Computed values

We ran hybrid DFT (HSE06) on Cs3Tl3CrBr8 (space group C2/m) and found that its calculated band-gap energy is 2.9 eV. We ran DFT (r2SCAN) on tetragonal MnV2B2 (space group P4/mbm, No. 127) and found that its calculated band-gap energy is 0.0 eV. When trigonal NiTaTe2 (space group P3m1, No. 156) is calculated with hybrid DFT (HSE06), the calculated band-gap energy is 0.0 eV. When orthorhombic PdIrCo (space group Pmmn, No. 59) is calculated with hybrid DFT (HSE06), the calculated band-gap energy is 0.0 eV. When rhombohedral Au2Sb3 (space group R-3m, No. 166) is calculated with DFT (r2SCAN), the calculated band-gap energy is 0.0 eV. We ran hybrid DFT (HSE06) on monoclinic InCs6As3 (space group P21/m, No. 11) and found that its calculated band-gap energy is 1.4 eV. We ran hybrid DFT (HSE06) on monoclinic Pd2N2F3 (space group C2/m, No. 12) and found that its calculated band-gap energy is 0.8 eV. We ran hybrid DFT (HSE06) on monoclinic Ba5CmO6 (space group C2/m, No. 12) and found that its calculated band-gap energy is 0.0 eV. When rhombohedral MnMgLi2Br6 (space group R3, No. 146) is calculated with hybrid DFT (HSE06), the calculated band-gap energy is 4.8 eV. When cubic VNpBa2O6 (space group Fm-3m, No. 225) is calculated with hybrid DFT (HSE06), the calculated band-gap energy is 1.8 eV. We ran r2SCAN+rVV10 on triclinic C10H13N3O3 (space group P-1, No. 2) and found that its calculated band-gap energy is 1.8 eV. We ran DFT (r2SCAN) on tetragonal Au2AgCu (space group P4/mmm, No. 123) and found that its calculated band-gap energy is 0.0 eV. When orthorhombic Ga9Au2La3 (space group Immm, No. 71) is calculated with DFT (r2SCAN), the calculated band-gap energy is 0.0 eV. We ran hybrid DFT (HSE06) on orthorhombic RuBa2N3 (space group Cmce, No. 64) and found that its calculated band-gap energy is 0.0 eV. When monoclinic AsN4S4F5 (space group P21/m, No. 11) is calculated with hybrid DFT (HSE06), the calculated band-gap energy is 2.2 eV. When monoclinic V5KSe8 (space group Cm, No. 8) is calculated with hybrid DFT (HSE06), the calculated band-gap energy is 0.9 eV. We ran hybrid DFT (HSE06) on tetragonal Ag3Se2 (space group P-421m, No. 113) and found that its calculated band-gap energy is 0.0 eV. When hexagonal Mg3Ca4H14 (space group P-62m, No. 189) is calculated with DFT (r2SCAN), the calculated band-gap energy is 3.6 eV. We ran DFT (r2SCAN) on trigonal Bi2EuO6 (space group P-31m, No. 162) and found that its calculated band-gap energy is 0.0 eV. We ran hybrid DFT (HSE06) on monoclinic KH2At (space group P21/m, No. 11) and found that its calculated band-gap energy is 4.5 eV. We ran DFT (r2SCAN) on ZrPd2Pt (space group Cmcm) and found that its calculated band-gap energy is 0.0 eV. We ran hybrid DFT (HSE06) on monoclinic AgSbBr4 (space group C2/c, No. 15) and found that its calculated band-gap energy is 2.8 eV. When tetragonal Ti2PaScO8 (space group I-4, No. 82) is calculated with hybrid DFT (HSE06), the calculated band-gap energy is 4.6 eV. When schoenite (K2Mg(SO4)2·6H2O) is calculated with hybrid DFT (HSE06), the calculated band-gap energy is 7.1 eV.